Computed values

Compound	Symmetry	Theory	Result
Lu2SeSi	#166	optB86b-vdW	density of states N(E) averaged over approximately EF ± 0.2 eV 0.212 states/eV per atom; average Fermi velocity 5.201 10⁵ m/s
Pb3Pt4Y2Zn	#115	LDA	density of states N(E) averaged over approximately EF ± 0.2 eV 0.510 states/eV per atom
B4GaP2Sb3	#160	HSE06	theoretical bandgap energy 0.00 eV
Mg2Hg2SeTe3	R3m	MACE-MPA-0 (machine-learned potential)	Voigt–Reuss–Hill shear modulus 13.73 GPa; Young's modulus (Voigt–Reuss–Hill average) 36.45 GPa; Hill-averaged Poisson ratio 0.328; aggregate compressional wave velocity VP 3.115 km/s; polycrystalline transverse sound velocity 1.577 km/s; elastic Debye temperature θD 162.0 K